DFT results

compound & space group & system & functional & remark & result \\
\hline
ZnGaInO4 & P2/m & Zn(Ga)–N(O), Ga and Zn ordered in rows, charge +3, spin 1/2, on the O site with 1 Ga and 3 In at a mean 2.15 Å, about C1 symmetry, nucleus: Zn with 4 O at 1.88 to 2.07 Å, part of the defect, 2.74 Å from the atom with the most spin & r2SCAN on HSE06 geometries & - & CQ(⁶⁷Zn) -29.1 MHz; spin-up minus spin-down electron count in the atom's Voronoi cell 0.004 electrons \\
Mg-Zr co-doped h-BN-like AlN (16.7% Mg, 16.7% Zr of cation sites), constrained to be planar & - & fully relaxed, single Al32Mg8Zr8N48 SQS & PBEsol & not checked against measurements & a-axis length 3.425 Å; lattice parameter c 4.294 Å \\
reaction Sc(acac)3(g) + 3 [AlCl3]2(g) + 6 H2(g) → Al3Sc(s) + 3 Al(acac)Cl2(g) + 12 HCl(g) & - & acac: acetylacetonate & RPBE//rev-vdW-DF2 & this method missed its lab check, putting depositions too far uphill & ΔEel for the reaction 12.00 eV; free energy change of the reaction at 200 °C, 1 bar of each gas 8.38 eV; free energy change of the reaction at 300 °C, 1 bar of each gas 7.64 eV; free energy change of the reaction at 400 °C, 1 bar of each gas 6.92 eV \\
I⁺ fragment ion production via e⁻ + TaI3 → TaI2 + I⁺ + 2e⁻ in the gas phase & - & - & B2GP-PLYP-D3(BJ)//ωB97X-D3(BJ) & not checked against measurements; includes a large, rough spin-orbit shift; a ground state's spin is unsure & thermochemical onset at 0 K 13.77 eV \\
Σ31 (7-32)[11-2] symmetric tilt grain boundary in bcc W & - & - & RPBE & the same calculation in r2SCAN missed its lab check & grain boundary formation energy 2.414 J m⁻² \\
gas-phase ion-pair formation e⁻ + In(EtCp)Me → InMe⁺ + EtCp⁻ + e⁻ & - & - & r2SCAN-D4//ωB97X-D3(BJ) & not checked against measurements & thermochemical onset at 0 K 6.88 eV \\
monoclinic HfO2 & P21/c & Cu(Hf) center, charge -1, spin 1, about C1 symmetry, nucleus: Cu with 6 O at 1.92 to 2.31 Å, part of the defect and with the most spin & PBEsol on HSE06 geometries & not checked against measurements; the ground state is unsure & nuclear quadrupole coupling constant e²qQ/h of ⁶³Cu -5.03 MHz \\
gaseous VMe2⁻ & - & quintet, anion of: dimethylvanadium & r2SCAN-D4//ωB97X-D3(BJ) & the triplet is spin-contaminated, so the true gap may differ much & E(triplet) − E(quintet) 0.36 eV \\
clean CoSi2(111) surface with Si–Co–Si trilayer termination & - & Si atom (in Cl5Si2; bonded to 2 Cl and Si, and to Co of the surface) of reacted Si2Cl6 (split into Cl5Si2 (on Co) and Cl (on Co and Si)), coverage 0.91 × 10¹⁴ cm⁻² & PBEsol ΔSCF on r2SCAN+rVV10 geometries & its lab check passed, but had no case like this; other products may be lower & Si 2p3/2 core-electron binding energy (CEBE) from EF on a scale anchored to one measured line 100.73 eV; XPS chemical shift of Si 2p3/2 from the substrate component 1.16 eV \\
reaction Ir(acac)3(g) + 5 AlH(CH3)2(g) → IrAl(s) + 4 AlH2(CH3)(g) + 3 CH2CCHCCH(g) + 6 CO(g) + 12 H2(g) & - & acac: acetylacetonate & rev-vdW-DF2 & this method missed its lab check, putting depositions too far uphill & ΔEel for the reaction 22.85 eV; free energy change of the reaction at 200 °C, 1 bar of each gas 6.94 eV; free energy change of the reaction at 300 °C, 1 bar of each gas 4.30 eV; free energy change of the reaction at 400 °C, 1 bar of each gas 1.66 eV \\
[WO(O2)2(OH)2]²⁻(aq) + H2O2(aq) ⇌ [WO(O2)3]²⁻(aq) + 2 H2O & - & ligand, in any protonation state: peroxide & LC-ωPBE-D3(BJ)/SMD//B3LYP-D4 with no outer waters & not checked against measurements, and ωB97M-V/SMD's mean absolute error on binding constants is 8.1 log units & log Keq at 25 °C 4.9 \\
aqueous [Zn(CHO2)(H2O)5]⁺ ion & - & octahedral, singlet, ligand bound by 1 carboxyl O; ligand, in any protonation state: formate & B3LYP-D4/C-PCM with no outer waters & - & max. harmonic vib. freq. 3828 cm⁻¹ \\